| crystal | space group | system | functional | remark | result |
|---|---|---|---|---|---|
| Ir | Fm-3m | random substitution of iridium by arsenic, 2.9 for every 100 atomic sites of the perfect crystal | LDA on PBEsol geometries | - | electronic density of states at the Fermi energy, N(E_F) 0.91 states/(eV atom) |
| hydroxylated monoclinic HfO2(001) at a bridging-OH density of 7.6 nm⁻² | - | ordered monolayer of the aminosilane C14H16F17NSi (O-H* + R-SiMe2(NMe2) → O-SiMe2R* + HNMe2, R = 1H,1H,2H,2H-perfluorodecyl), packing density 2.53 molecules/nm², 2 per supercell | optB88-vdW on rev-vdW-DF2 geometries | not checked against measurements | ΔE_rxn per molecule (vs uncoated surface + gas, negative if favourable) -1.86 eV |
| hydroxyl-terminated α-Al2O3(0001) (15.3 μ-OH/nm²) | - | band of the bend of OH bonded to two Al (the higher in wavenumber of 2 such; one mode per cell) at the reacting site after the step O-H* + Ru(EtCp)2 → O-Ru(EtCp)* + EtCpH, 1.4 nm² supercell | r2SCAN+rVV10 | not checked against measurements; the product may have lower forms; less sure, as it couples to atoms that were held | infrared intensity I_⊥ (per cell, field perpendicular to the surface plane) 11 km/mol |
| clean NiSi(010) (Pnma setting, b the shortest axis) | - | C atom (bonded to 3 C and O) of intact adsorbed tBuOH, adsorbate coverage of 0.89 per nm² | r2SCAN on r2SCAN+rVV10 geometries | the thin slab distorts; the surface is metastable, as it has a lower form | ground-state partial charge on C from Bader analysis 0.35 e; atoms-in-molecules (AIM) charge on C with the core vacancy present and its charge counted -0.65 e; increase in the adsorbate's Bader electron population with the core hole (an overestimate of the charge transfer) 0.52 |
| rutile SnO2 | - | Ir_Sn center, charge +1, spin 1, about D2h symmetry, nucleus: O with 1 Ir at 1.97 Å and 2 Sn at 2.09 to 2.12 Å, 1.97 Å from the atom with the most spin, mean of 4 alike | HSE06 hybrid DFT | - | oxygen-17 hyperfine interaction tensor eigenvalue closest to zero 3.57 MHz; intermediate-magnitude principal value of the ¹⁷O hyperfine tensor 4.73 MHz; ¹⁷O principal hyperfine coupling constant (largest in magnitude) -23.9 MHz; core-polarization contribution to the ¹⁷O isotropic hyperfine coupling constant 7.12 MHz |
| beta-Si3N4 | - | C_N-Va_N associate, first N site 3-coordinate by Si, mean 1.73 Å, second N site 3-coordinate by Si, mean 1.74 Å, spin-only moments 1 μB (charge +1) and 0 μB (charge 0), charge +1 in a higher-lying local minimum | HSE06 hybrid DFT | one charge is never the lowest (negative U); such values missed their lab check | relaxation energy in charge state +1, from the equilibrium geometry of charge state 0 0.93 eV; relaxation energy in charge state 0, from the equilibrium geometry of charge state +1 1.01 eV |
| gallium zinc oxide (amorphous, 1 Ga per 2 Zn) | - | O atom (bonded to 4 Zn; 1.95 Å from the defect) at an O vacancy (charge +2; the missing O was bonded to 1 Ga and 2 Zn; nearest metals Zn at 2.1 Å, Zn at 2.1 Å, Ga at 2.5 Å, Zn at 2.9 Å and Zn at 3.3 Å) | LAK on r2SCAN geometries | such values missed their lab check; a learned potential made the glass; includes a lasting rearrangement of the glass | nuclear quadrupole coupling constant C_Q of ¹⁷O -1.84 MHz |
| free-standing (-111) slab of monoclinic (P21/c) ZrO2 with 6 cation layers | - | bare film, 1 Zr replaced by Ge per 44 Å², dopants in the central layers | r2SCAN+rVV10 | not checked against measurements | mean doping-induced bond-vector change in cation layer 1 from the surface, averaged over both faces 0.06 Å; mean doping-induced bond-vector change in cation layer 2 from the surface, averaged over both faces 0.08 Å; mean doping-induced bond-vector change in cation layer 3 from the surface, averaged over both faces 0.18 Å |
| ZrO2 | P21/c | baddeleyite structure, axes a < b < c, β = 99°, in tension along [001], other stresses relaxed | r2SCAN meta-GGA | past the peak, where the crystal may have given way | lateral strain normal to both the tensile axis and [010] at 8.4% elongation -0.5 % |
| K on Mo's site in amorphous MoN | - | mean over sites | RPBE on r2SCAN geometries | not checked against measurements; a learned potential made the glass | substitution energy relative to bulk K and bulk Mo 3.23 eV |
| gas-phase ion-pair formation e⁻ + CoFCl(tmeda) → CoFCl⁻ + tmeda⁺ + e⁻ | - | tmeda: tetramethylethylenediamine | B2GP-PLYP-D3(BJ)//ωB97X-D3(BJ) | not checked against measurements; spin-contaminated | thermodynamic threshold energy at 0 K 7.24 eV |
| amorphous In-Zn oxide (In:Zn = 1:5) | - | O atom (bonded to 1 In and 3 Zn; 3.92 Å from the defect) at an O vacancy (charge 0; the missing O was bonded to 1 In and 3 Zn; nearest metals Zn at 1.7 Å, Zn at 1.9 Å, Zn at 2.0 Å, In at 2.6 Å and Zn at 3.1 Å) | LAK on r2SCAN geometries | such values missed their lab check; a learned potential made the glass; it may ionize in a larger cell | nuclear quadrupole coupling constant C_Q of ¹⁷O -2.01 MHz |
| amorphous In-Ga-Zn oxide (In:Ga:Zn = 2:1:1) | - | Zn atom (bonded to 4 O; 2.52 Å from the defect) at an O vacancy with one H 2.9 Å away (charge -1; as H on metal; the missing O was bonded to 2 In, 1 Ga and 1 Zn; the metals nearest to the vacant site are Ga at 1.6 Å, In at 1.9 Å, Zn at 2.3 Å, In at 2.3 Å and Zn at 3.0 Å) | HSE06 on r2SCAN geometries | such values missed their lab check; a learned potential made the glass; it may ionize in a larger cell; metals trap two of the electrons, and in HSE06 such forms are almost never as stable as charge +1 | ⁶⁷Zn quadrupolar coupling constant C_Q 23.1 MHz |
| the gas-phase ion-pair formation e⁻ + SiH2(SMe) → SiH2⁻ + SMe⁺ (rearranged) + e⁻ | - | - | r2SCAN-D4//ωB97X-D3(BJ) | not checked against measurements | thermodynamic threshold energy at 0 K 9.61 eV |
| breakup of surface-bound HCOOH into adsorbed HCO and OH fragments on the (110) face of molybdenum already carrying 2.9 (CH3)3CN per square nanometer | - | 1.75 nm² surface supercell | optB88-vdW//rev-vdW-DF2 | the same calculation in rev-vdW-DF2 missed its lab check on clean surfaces' barriers | transition-state energy relative to the adsorbed reactant 0.28 eV; transition-state energy relative to the separately adsorbed products 1.79 eV |
| reaction Ti(N(CH3)2)2Cl2* → Ti(CH3NCH2)(N(CH3)2)Cl2* + H* on Al-terminated γ-TiAl(110) precovered with 6.6 H per nm² | - | 1.37 nm² surface supercell | harmonic transition-state theory on r2SCAN+rVV10//rev-vdW-DF2 | the same calculation in rev-vdW-DF2 missed its lab check on clean surfaces' barriers; the energy of spin polarization is rev-vdW-DF2's; the layer rearranges into a lower form than its reference; the layer has a lower arrangement that the search missed; counts from the reactant's rearranged layer; the top may be too high, as its layer is in a higher form than the reactant's; the slab's lower magnetic state isn't used; may be too fast, as any rise to the separated fragments isn't counted | lg(k_fwd/s⁻¹) at 200 °C -4.6; lg(k_fwd/s⁻¹) at 300 °C -1.4; lg(k_fwd/s⁻¹) at 400 °C 0.9 |
| the reaction acac* → CH3C(CH)O* + CH3CO* on Al/Ru-terminated RuAl(110) | - | acac: acetylacetonate | RPBE//rev-vdW-DF2 | not checked against measurements | reaction energy with each species adsorbed separately -0.47 eV |
| an extra Mo atom in borophosphosilicate glass with three B and two P to 14 Si | - | mean over cells' lowest sites | DD-PBE0 on r2SCAN geometries | not checked against measurements; the glass is a bond-switching model | triple donor level (3+/2+) above E_v 2.53 eV |
| a-InGaZnO (In:Ga:Zn = 1:1:4) | - | O vacancy holding one H (charge -1; with two electrons trapped on metals) | r2SCAN meta-GGA | not checked against measurements; a learned potential made the glass; with the core hole its sign may differ; most sites may ionize in a larger cell; some sites include a lasting rearrangement of the glass; most sites are probably less stable than at charge +1 | O 1s initial-state core-level shift, 1σ across 22 sites, per-site mean over O within 4 Å of the defect, relative to the same atoms without the defect 0.07 eV |
| the gas-phase dissociation MnCp(CO)(CNMe)⁺ → MnCp(CO)⁺ + CNMe | - | CNMe: methyl isocyanide | ωB97M-V//ωB97X-D3(BJ) | not checked against measurements; a ground state's spin is unsure | dissociation energy at 0 K 1.57 eV |
| TaN | P-6m2 | cleavage along a (10-10) plane doped with Re at Ta sites, WC-type structure, 2.95 Re per nm² or 1 per 4 primitive cells of the plane, neutral cell, cut between atomic planes 1.70 Å apart, with N outermost on one side and Ta on the other, with Re on the relaxed surface after cleaving | r2SCAN meta-GGA | r2SCAN probably overstates the clean faces' magnetism; the clean faces are a reconstruction, which may need heat to form | work function Φ (of the face with Re, on the side cut with Ta outermost) 4.1 eV |
| otherwise passivated Si(001)-(2×1):H surface | - | reaction B(C2H5)2* → BH(C2H5)* + C2H4(g) (β-hydride elimination; the group's β H atom goes to the B atom that bore the alkyl) at the two atoms of one dimer (Si-B(C2H5)2 and Si-H), 2.36 nm² surface cell | r2SCAN+rVV10 | - | equilibrium length of the product's newly created H-B bond 1.20 Å |
| indium zinc oxide (amorphous, 1 In per 1 Zn) | - | O atom (bonded to 1 In and 3 Zn; 3.93 Å from the defect) at interstitial H (charge -1; as a hydroxyl; nearest metals Zn at 2.5 Å, Zn at 2.5 Å, In at 2.6 Å, In at 2.9 Å and In at 3.1 Å) | r2SCAN meta-GGA | such values missed their lab check; a learned potential made the glass; it may ionize in a larger cell; metals trap two of the electrons, and in HSE06 such forms are almost never as stable as charge +1; includes a lasting rearrangement of the glass | nuclear quadrupole coupling constant C_Q of ¹⁷O -0.66 MHz; η_Q 0.67 |
| wurtzite ZnO | - | In_Zn-Va_Zn associate, overall spin moment 1 μB when the defect charge is 0, 0 μB when it is -1 | r2SCAN + one-dimensional multiphonon theory with HSE06 coupling | near or past the s-wave limit, so it only shows fast capture; depends on where the coupling is taken; such values missed their lab check badly, and real capture can be far faster | σ_p(T = 300 K) for direct multiphonon capture of a hole at a defect of charge -1 2.2e-13 cm² |